GGA-PBEsol run on BaZrO3 in I4/mcm finished: median optical excitation energy = 8.126 eV
N12 run on bismuth oxyselenide in Immm, on the lattice of Bi2O2S finished: median optical excitation energy = 3.862 eV
GAM run on KBa₂O₆Br in R3̄ finished: median optical excitation energy = 8.402 eV
r²SCAN+rVV10 run on alpha-selenious anhydride, +6.75% shear strain between [110] and [001] finished: median optical excitation energy = 7.210 eV
DFT-LDA run on dibarium germanate in I4/mmm finished: median optical excitation energy = 8.322 eV
Hartree-Fock run on Ag₄C₄N₄Te₃S in Pm, +4.5% biaxial strain in the (001) plane, other dimensions held finished: median optical excitation energy = 13.04 eV
HSE06+BSE run on RbNiO₆I in P312 finished: median optical excitation energy = 4.973 eV
TASK run on PbTiS₃ in Pm3̄m finished: median optical excitation energy = 2.446 eV
r²SCAN run on CuNbS₃ in R3̄ finished: median optical excitation energy = 1.455 eV
r²SCAN run on Pb2FeH6 in Fm-3m finished: median optical excitation energy = 5.015 eV
N12 run on ordered Mg₀.₈Zn₀.₂Se in R3̄m finished: median optical excitation energy = 5.101 eV
r²SCAN run on Sb₂TeO₆ in Ccce finished: median optical excitation energy = 5.905 eV
GGA-PBEsol run on SrVSbO6 in P-1, P-1 order with 67% unlike pairs finished: median optical excitation energy = 5.882 eV, total energy with respect to the Cm-ordered phase = -3.450 meV atom⁻¹
rev-vdW-DF2 run on tellurium(IV) oxide in P4₂/mbc finished: median optical excitation energy = 5.804 eV
TASK run on KLa₂NbO₆ in R3 finished: median optical excitation energy = 9.744 eV
DFT-LDA run on skippenite (Bi₂Se₂Te) in R3̄m, +1.2% uniaxial strain along [0001] finished: median optical excitation energy = 2.175 eV, hole conductivity effective mass (directional harmonic mean) = 0.638 m0
HLE16 run on CuNbO3 in P21/c, -2% biaxial strain in the (001) plane finished: median optical excitation energy = 3.846 eV
GGA-PBEsol run on NaLiRu₂S₆ in C2 finished: median optical excitation energy = 2.115 eV
HSE run on TiZr₃S₆Se₂ in R3̄m finished: median optical excitation energy = 3.723 eV
GGA-PBEsol run on Zn₅HgSe₆ in P1 finished: median optical excitation energy = 3.845 eV
GGA-PBEsol run on LuBiC₃N₆ in R3 finished: median optical excitation energy = 4.878 eV, hole conductivity effective mass (directional harmonic mean) = 1.537 m0
mBJ run on Sr2LuInTe4 in P2/m finished: median optical excitation energy = 4.322 eV
mBJ run on SrBi2O6 in P-31m, +3% uniaxial strain along [11-20] finished: median optical excitation energy = 7.770 eV
GGA-PBEsol run on WO3 in P6322 (remark: doubtful: two programs disagree under PBEsol) finished: median optical excitation energy = 3.775 eV